Computed values

Q: What does LAK on r²SCAN geometries give for an O atom (neighbours Ga at 1.85 Å (which has 4 O), Ga at 1.86 Å (5 O), Ga at 1.96 Å (4 O); 2.92 Å from the defect) at an O vacancy (charge +1; the missing O was bonded to 2 Ga and 1 Zn; nearest metals Ga at 1.8 Å, Ga at 1.9 Å, Zn at 2.6 Å, Ga at 3.5 Å and Ga at 3.8 Å) in amorphous gallium zinc oxide with an atomic Ga:Zn ratio of 1:1 (remark: a learned potential made the glass; this form is never the stable one in HSE06)?
A: The local s spin magnetization inside the PAW sphere is 0.004 electrons and the p component of the local spin magnetization in the PAW sphere is 0.050 electrons.

Q: What does r2SCAN meta-GGA give for an In atom (neighbours O at 2.08, 2.09, 2.16, 2.18 and 2.45 Å; nearest metal Ga at 3.08 Å; 5.64 Å from the defect) at an O vacancy (charge +1; the missing O was bonded to 1 In, 1 Ga and 1 Zn; nearest metals In at 2.3 Å, Zn at 2.3 Å, Ga at 2.6 Å, Zn at 3.2 Å and Ga at 3.6 Å) in non-crystalline In–Ga–Zn oxide with [In]:[Ga]:[Zn] = 1:3:2 (remark: a learned potential made the glass; it may ionize in a larger cell; this form is never the stable one in HSE06)?
A: The local s spin magnetization inside the PAW sphere is 0.005 electrons, the p component of the local spin magnetization in the PAW sphere is 0.000 electrons and the l = 2 spin population in the atom's PAW augmentation sphere is 0.000 electrons.